{"formula": "V2NbZrGe2", "sg": "P4mm", "xc": "PBEsol", "electronic DOS in a window of about ±0.2 eV centered on the Fermi energy [states/eV per atom]": 0.452, "polycrystalline shear modulus in the Voigt-Reuss-Hill approximation [GPa]": 67.22, "Young's modulus E in the Hill approximation [GPa]": 179.1, "elastic tensor component C11 [GPa]": 225.1, "elastic tensor component C12 [GPa]": 201.9, "elastic tensor component C13 [GPa]": 101.3}
{"formula": "SnAgSc2", "sg": "Fm-3m", "xc": "r²SCAN-L", "electronic DOS in a window of about ±0.2 eV centered on the Fermi energy [states/eV per atom]": 1.088, "mean carrier speed at the Fermi energy [10⁵ m/s]": 1.853}
{"formula": "Al2Ag2Mg", "sg": "C2/m", "xc": "SCAN+rVV10", "electronic DOS in a window of about ±0.2 eV centered on the Fermi energy [states/eV per atom]": 0.260}
{"formula": "Ga2InBAs4", "sg": "R3m", "case": "ε_biax = -0.8% in the (0001) plane", "xc": "PBEsol", "electronic DOS in a window of about ±0.2 eV centered on the Fermi energy [states/eV per atom]": 0.037, "strain energy [meV/atom]": 1.301, "average in-plane normal stress (+ tensile, − compressive) [GPa]": -1.218}
{"formula": "NiGe", "sg": "Pmmn", "xc": "optB88-vdW", "electronic DOS in a window of about ±0.2 eV centered on the Fermi energy [states/eV per atom]": 0.373, "mean carrier speed at the Fermi energy [10⁵ m/s]": 4.763}
{"formula": "Ga2ZnMgSr", "sg": "I-4m2", "case": "(110)-plane biaxial strain: +1.5%, cell clamped out of plane", "xc": "HISS", "electronic DOS in a window of about ±0.2 eV centered on the Fermi energy [states/eV per atom]": 0.397, "strain energy [meV/atom]": 3.763, "average in-plane normal stress (+ tensile, − compressive) [GPa]": 1.655}
{"formula": "Sc2BaAs2", "sg": "I4/mmm", "xc": "PBEsol", "electronic DOS in a window of about ±0.2 eV centered on the Fermi energy [states/eV per atom]": 0.996, "polycrystalline shear modulus in the Voigt-Reuss-Hill approximation [GPa]": 24.69, "Young's modulus E in the Hill approximation [GPa]": 62.60, "elastic tensor component C11 [GPa]": 91.29, "elastic tensor component C12 [GPa]": 29.57, "elastic tensor component C13 [GPa]": 26.25}
{"formula": "Ba3MgAg2", "sg": "P4/mmm", "case": "on the lattice of Ca3MgAg2", "xc": "HISS", "electronic DOS in a window of about ±0.2 eV centered on the Fermi energy [states/eV per atom]": 0.744}
{"formula": "Ni5Mn", "sg": "Cmmm", "xc": "r2SCAN", "electronic DOS in a window of about ±0.2 eV centered on the Fermi energy [states/eV per atom]": 0.672, "electron spin polarization in an energy window around E_F [%]": -54.59, "largest local spin magnetic moment μ_spin [μB]": 3.617}
{"formula": "WSn", "sg": "P6/mmm", "case": "on the lattice of VSn", "xc": "HSE06", "electronic DOS in a window of about ±0.2 eV centered on the Fermi energy [states/eV per atom]": 0.380}
{"formula": "AlMo2C", "sg": "R-3m", "xc": "LDA", "electronic DOS in a window of about ±0.2 eV centered on the Fermi energy [states/eV per atom]": 1.064, "mean carrier speed at the Fermi energy [10⁵ m/s]": 3.011}
{"formula": "Cd2RuSc2", "sg": "I4/mmm", "xc": "r2SCAN", "electronic DOS in a window of about ±0.2 eV centered on the Fermi energy [states/eV per atom]": 0.370}